Calculated properties

formula & symmetry & system & method & remark & result \\
\hline
HfW3Mo2N6 & C2/m & -2.4% biaxial strain in the (001) plane & SevenNet-0 (machine-learned potential) & - & energy difference ΔE with respect to the unstrained lattice 32.41 meV/atom; average in-plane normal stress (+ tensile, − compressive) -22.06 GPa \\
hexagonal MoWS$_{4}$ & P$\bar{6}$m2, no. 187 & +1.2% uniaxial strain along [0001] & PBE+D3(BJ) & - & energy difference ΔE with respect to the unstrained lattice 0.345 meV/atom; applied uniaxial stress (σ > 0 for tension) 0.707 GPa \\
cubic InTe (indium monotelluride) & Fm$\bar{3}$m, no. 225 & -3% uniaxial strain along [001], other dimensions held & GGA-PBE & doubtful & energy difference ΔE with respect to the unstrained lattice 8.342 meV/atom \\
orthorhombic Ge$_{7}$Si & Amm2, no. 38 & +2.25% shear strain between [001] and [100] & GFN1-xTB (tight binding) & - & energy difference ΔE with respect to the unstrained lattice 1.540 meV/atom; shear component of the stress tensor 0.907 GPa \\
Co2PdNi3 & P3m1 & -1.5% biaxial strain in the (0001) plane & PET-OMat-S (machine-learned potential) & - & energy difference ΔE with respect to the unstrained lattice 7.125 meV/atom; average in-plane normal stress (+ tensile, − compressive) -6.731 GPa \\
Ag5In3Sb4 & Pmm2 & +1.6% biaxial strain in the (001) plane, other dimensions held & MACE-MPA-0 (machine-learned potential) & - & energy difference ΔE with respect to the unstrained lattice 3.218 meV/atom; average in-plane normal stress (+ tensile, − compressive) 1.255 GPa \\
orthorhombic AlInO$_{3}$ & Imma, no. 74 & -2% biaxial strain in the (010) plane & CHGNet 0.3.0+D3(BJ) (machine-learned potential) & - & energy difference ΔE with respect to the unstrained lattice 10.60 meV/atom; average in-plane normal stress (+ tensile, − compressive) -8.658 GPa \\
rhombohedral Sc$_{3}$Y$_{2}$N$_{5}$ & R$\bar{3}$m, no. 166 & +1% biaxial strain in the (0001) plane, other dimensions held & LDA & - & energy difference ΔE with respect to the unstrained lattice 3.582 meV/atom; average in-plane normal stress (+ tensile, − compressive) 4.843 GPa \\